6-cation-layer brookite TiO2(100) slab in vacuum, indexed on a 9.2 × 5.4 × 5.1 Å cell, with 3 H2O taken up on each face per 28 Å² cell | PBEsol on r2SCAN+rVV10 geometries (remark: not checked against measurements; these methods wrongly put other TiO2 phases below rutile) | E_rel (refs. bulk P42/mnm rutile and free H2O, 0 K): -238.0 meV per cation | excess energy of the underlying bulk polymorph over bulk rutile (P42/mnm): -41.9 meV per cation